First-principles data

[vdW-DF-C09] Mg4La2AlInO2 (space group I4/mmm): average volume per atom = 20.4 Å^3/atom
[DD-RSH-CAM] In5Ga2P5As2 (space group R3m): calculated E_gap = 0.89 eV
[PBEsol] Hf3Au6Zn2Ga (space group Immm): lowest zone-center optical phonon frequency (negative if imaginary) = 20.57 cm-1
[PET-OMat-S (machine-learned potential)] Cd6HgTe7 (space group R3m): G_Hill = 12.76 GPa, isotropic Young's modulus in the Voigt–Reuss–Hill (VRH) scheme = 34.03 GPa, elastic stiffness constant C11 = 54.72 GPa, elastic stiffness constant C12 = 25.20 GPa, elastic stiffness constant C13 = 21.74 GPa, elastic stiffness constant C33 = 58.57 GPa